Computed values

When AgAuSe4 in P21/m is calculated with r2SCAN, the high-frequency dielectric constant ε$_{∞}$ (r2SCAN) is 12.77.
When lanthanum indium niobium oxide (La$_{7}$InNb$_{24}$O$_{72}$) in P1, #1 is calculated with r2SCAN, the calculated VBM–CBM gap is 2.5 eV.
When monoclinic terbium oxide hydroxide is calculated with rev-vdW-DF2, the volume is 11 Å3/atom.
When a (201)-oriented surface of hafnium zirconium nitride (HfZr$_{2}$N) in C222$_{1}$, #20 (slab: large) is calculated with r2SCAN, the O adsorption energy (r2SCAN) is -4.074 eV.
When W (Im-3m) is measured, the mean surface energy is 2.9 J/m² (crystal-vapour). When wolfram(110) surface in Pm$\bar{3}$n, #223 is calculated with r2SCAN, the surface formation energy is 3.8 J/m².
We ran r2SCAN on titanium gallium carbide (Ti$_{3}$GaC$_{4}$) in Pm$\bar{3}$m, #221 and found that its mass density is 5.29 g/cm3, its decomposition energy ΔE$_{d}$ (compound minus competing phases) is 421 meV/atom, its cohesion energy is 6.23 eV/atom and its total DOS at the Fermi energy is 0.26 per eV per atom.
We ran r2SCAN+U on Ca$_{8}$La$_{8}$Mn$_{7}$Fe$_{8}$HfO$_{48}$ in P1, #1 and found that its heat of formation is -2.8 eV/atom.
When calcium lanthanum scandium oxide (CaLa$_{17}$Sc$_{6}$O$_{36}$) in P1, #1 is calculated with HSE06, the volume is 16 Å3/atom.
As measured, PbWO4 (I41/a) has a band gap of 3.9 eV (scheelite). We ran HSE06 on scheelite-type PbWO4 in I41/a and found that its calculated VBM–CBM gap is 4.6 eV.
We ran r2SCAN on Ce3P2Te in P-3m1 and found that its bulk modulus K is 64 GPa.
We ran r2SCAN, against HSE06's band edges on a substitutional Ir impurity at the Ti site in zirconium titanium oxide (Zr$_{2}$TiO$_{6}$) in P4$_{2}$/mnm, #136 and found that its E$_{C}$ − E$_{D}$ is 2.43 eV, its energy of the defect's acceptor level (E$_{VBM}$ = 0) is 2.36 eV and its deepest defect energy level (above the VBM or below the CBM, whichever is closer) is 1.84 eV.
We ran r2SCAN+rVV10 on ruthenium tetraboride(101) surface in Pnnm, #58 and found that its surface formation energy is 1.3 J/m².
When intermetallic SrCdAl$_{3}$ in I4mm, #107 is calculated with r2SCAN, the magnetic moment per atom is 0.0 Bohr magnetons per atom.
We ran HSE06 on Ba2Cd(BO3)2 in C2/m and found that its volume is 14 Å3/atom.
We ran r2SCAN+rVV10 on a (0001)-oriented surface of strontium copper silicide (Sr$_{2}$CuSi) in R3m, #160 and found that its surface formation energy is 0.4 J/m².
When intermetallic TiGa$_{2}$ in I4$_{1}$/amd, #141 is calculated with r2SCAN, the volume is 15 Å3/atom.